Simulation summary

trigonal ordered Hf0.5Zr0.5S2 (P-3m1, no. 164)
functional: PBE+D3(BJ)
me*: 0.62 m0

orthorhombic ordered WS1.5Te0.5 (Pmc21, no. 26), -2.4% axial strain in the [100] direction
functional: PBE+D3(BJ)
remark: doubtful
me*: 0.48 m0

tetragonal ordered Mg0.2Cd0.8O (I-4, no. 82)
functional: DFT-PBEsol
remark: doubtful: the gap is so narrow that the bands may be inverted
me*: 0.06 m0

orthorhombic Ga2AlAs3 (Imm2, no. 44), +2% biaxial strain parallel to (001)
functional: revPBE
me*: 0.06 m0

trigonal In2Al3BN6 (P3m1, no. 156)
functional: revPBE
remark: doubtful: the gap is so narrow that the bands may be inverted
me*: 0.18 m0

tetragonal Pb2ZrTiO6 (P4mm, no. 99), biaxially strained by +1% in the (001) plane, cell otherwise fixed
functional: DFT (LDA)
remark: doubtful
me*: 0.81 m0

monoclinic HfPtS4 (C2/m, no. 12)
functional: PBE+D3(BJ)
me*: 0.38 m0

4H-GeC, -1% biaxial strain parallel to (0001)
functional: GFN1-xTB (tight binding)
me*: 0.36 m0

AgHgAsS3 (Cc)
functional: DFT-PBEsol
me*: 0.64 m0

Mo4STe7 (Pm)
functional: rev-vdW-DF2
me*: 0.61 m0

hexagonal ordered W0.25Mo0.75S2 (P-6m2, no. 187)
functional: GFN1-xTB (tight binding)
me*: 0.89 m0

tetragonal Sr2PbTi3O9 (P4/mmm, no. 123), -0.5% biaxial strain parallel to (001)
functional: DFT-PBE
remark: doubtful
me*: 0.62 m0

hexagonal BaSr2Cl6 (P-6, no. 174), -3% biaxial strain parallel to (0001)
functional: DFT (r2SCAN)
me*: 0.58 m0

orthorhombic Rb2Pd3Se4 (Fddd, no. 70)
functional: LAK
me*: 0.81 m0

monoclinic Al2S3 (Cc, no. 9), using the Al2Se3 cell parameters
functional: vdW-DF-cx
me*: 0.36 m0

rock salt AgI
functional: DFT-PBE
me*: 0.27 m0
expt.: AgI (phase not stated): electron mass = 0.53 m_e (weighted average over directions)

monoclinic NaMgHI2 (P2/m, no. 10)
functional: PW91
me*: 0.48 m0

monoclinic ScAlO3 (C2/c, no. 15), P = 12 GPa
functional: TPSS
me*: 2.05 m0

tetragonal Ba2PbSn3O9 (P4/mmm, no. 123), uniaxial [100] strain of +3%, laterally clamped
functional: DFT-PBE
me*: 0.16 m0

InGaSSe, sheet, +0.5% biaxial strain in its plane
functional: MS2
me*: 0.22 m0

ZrPtS2Se2, isolated sheet, uniaxially strained by +4.5% along a shortest lattice vector
functional: WC
me*: 0.42 m0

monoclinic AgCu5I6 (Pm, no. 6), +0.75% axial strain in the [010] direction
functional: DFT-PBE
me*: 0.15 m0

monoclinic Mg4ZnCdO6 (Pm, no. 6)
functional: DFT-PBEsol
me*: 0.28 m0

orthorhombic Pb3HfSn2O9 (Cmmm, no. 65)
functional: SCAN
remark: doubtful
me*: 0.32 m0

monoclinic MgGeO2 (C2/m, no. 12), P = 20 GPa
functional: rev-vdW-DF2
remark: doubtful: the k-points may have missed a band edge, or a crossing of bands
me*: 0.55 m0

tetragonal HfRu2TiO8 (P4mm, no. 99)
functional: DFT-PBEsol
me*: 1.92 m0

rhombohedral ZnSiS3 (R3c, no. 161)
functional: RPBE
me*: 0.16 m0

Cs2AgBiCl6 double perovskite, biaxially strained by -3.6% in the (111) plane, cell otherwise fixed
functional: DFT-PBE
me*: 0.38 m0

trigonal Y3Sc2GaN6 (P3m1, no. 156)
functional: GLLB-SC
me*: 0.36 m0

monoclinic Mg2CdCaSe4 (Cm, no. 8), +2% biaxial strain parallel to (001)
functional: GLLB-SC
me*: 0.24 m0

trigonal ordered In0.5Ga0.5Se (P3m1, no. 156)
functional: PBE+D3(BJ)
me*: 0.09 m0

BaSrHf2O6 (P4/mmm), -0.5% uniaxial strain along [001]
functional: DFT (r2SCAN)
me*: 0.48 m0